First-principles data

Zr4C3 (space group C2/m), dilute Bi solute | r²SCAN | heat of solution of Bi: 3.20 eV | heat of solution of Bi at saturation: 4.21 eV | change of volume by one atom of Bi: 27.6 Å³
rhombohedral LuO2Rb (space group R-3m) | HSE | theoretical band gap: 5.0 eV
hexagonal Nb5S8 (space group P63/mmc), (10-12) surface | r²SCAN | work function: 4.6 eV
Ba2VN3 (space group Cmce), neutral V vacancy | r²SCAN | change of the net moment by a vacancy: 1 μB
rhombohedral Co3Ga4 (space group R-3m) | r²SCAN | net magnetic moment: 0.0 μB/atom
Mo2AlC MAX phase (space group P63/mmc) | GGA-PBEsol | shear modulus: 130 GPa | Young's modulus: 322 GPa
perovskite holmium chromite | r2SCAN+U | shear modulus: 108 GPa | Young's modulus: 277 GPa
Sc2Te5O13 (space group P-1) | HSE06+D3 | volume: 14 Å³/atom